Simulation summary

Task: estimate the PBEsol+D4 result for ordered Mg$_{0.75}$Hg$_{0.25}$S in P$\bar{4}$3m ((110) plane strained biaxially by +3%).
Answer: lowest optical phonon frequency at Γ (imaginary shown as negative) 55.55 cm⁻¹, mean high-frequency relative permittivity 5.191 and isotropically averaged refractive index n(λ → ∞) 2.278

Q: What does r2SCAN meta-GGA give for distrontium copper trioxide in Immm (under uniaxial strain of +1% in the [001] direction)?
A: The lowest optical phonon frequency at Γ (imaginary shown as negative) is 118.2 cm⁻¹.

Q: What does MACE-MPA-0 (machine-learned potential) give for Ti$_{6}$Nb$_{4}$CoPd in I4/mmm ((110) plane strained biaxially by +1%)?
A: The lowest optical phonon frequency at Γ (imaginary shown as negative) is 70.68 cm⁻¹.

Task: estimate the DFT (PBEsol) result for ilmenite-type zinc metatitanate in R$\bar{3}$ ((0001) plane strained biaxially by +1.2%).
Answer: lowest optical phonon frequency at Γ (imaginary shown as negative) 130.9 cm⁻¹, mean high-frequency relative permittivity 5.938, isotropically averaged refractive index n(λ → ∞) 2.437 and birefringence (n$_{e}$ − n$_{o}$) -0.262

Q: What does HSE06 hybrid DFT give for Pb$_{4}$CdSTe$_{4}$ in R$\bar{3}$m ((0001) plane strained biaxially by +0.8%)?
A: The lowest optical phonon frequency at Γ (imaginary shown as negative) is 11.83 cm⁻¹.

Task: estimate the Stillinger-Weber (force field) result for Cd4SSe2Te in P-4m2 (at 2 GPa).
Answer: lowest optical phonon frequency at Γ (imaginary shown as negative) 62.55 cm⁻¹

Task: estimate the r2SCAN meta-GGA result for ordered Ga$_{0.625}$Al$_{0.375}$N in R3m.
Answer: lowest optical phonon frequency at Γ (imaginary shown as negative) 65.95 cm⁻¹, average lattice thermal conductivity at 300 K 116.3 W/m-K, κ$_{lat}$ ⊥ c at 300 K 143.1 W/m-K, lattice thermal conductivity parallel to c (300 K) 62.64 W/m-K and average lattice thermal conductivity of the isotopically pure crystal at 300 K 132.3 W/m-K

Q: What does PET-OMat-S (machine-learned potential) give for W in Pm-3n (+0.75% biaxial strain in the (001) plane)?
A: The lowest optical phonon frequency at Γ (imaginary shown as negative) is 96.74 cm⁻¹.

Q: What does DFT (PBEsol) give for ordered GeS$_{0.8}$Se$_{0.2}$ in R$\bar{3}$m?
A: The lowest optical phonon frequency at Γ (imaginary shown as negative) is -89.91 cm⁻¹.

Q: What does PET-OMat-S (machine-learned potential) give for ordered AlP$_{0.6}$Sb$_{0.4}$ in R3m ((10$\bar{1}$0) plane strained biaxially by -4.5%)?
A: The lowest optical phonon frequency at Γ (imaginary shown as negative) is 27.94 cm⁻¹.

Task: estimate the r2SCAN meta-GGA result for Ba2SrPbPt2O6 in Cm (+1.6% biaxial strain in the (010) plane, other dimensions held).
Answer: lowest optical phonon frequency at Γ (imaginary shown as negative) 26.08 cm⁻¹

Q: What does DFT (PBEsol) give for Cd3Zn2SeSTe3 in Cm?
A: The lowest optical phonon frequency at Γ (imaginary shown as negative) is 31.17 cm⁻¹.